crystal  symmetry  case  functional  result
rhombohedral BaPdAgZn  R3m  -  r²SCAN  lattice constant a 4.517 Å; lattice constant c 16.86 Å; ρ 6.972 g/cm3; average distance from each atom to its closest neighbor 2.810 Å; shortest interatomic distance 2.626 Å
orthorhombic ordered Cd0.25Zn0.75O  Pmm2  aluminum atom occupying a zinc lattice site (Al_Zn) (site 2 of 2), 1 of 12 replaced  r²SCAN  lattice constant a 3.289 Å; cell parameter along the b axis 6.733 Å; lattice constant c 4.625 Å; ⟨d_NN⟩ (dopant site, 4-fold coordination) 1.793 Å; lattice volume change on a per-atom basis -0.513 %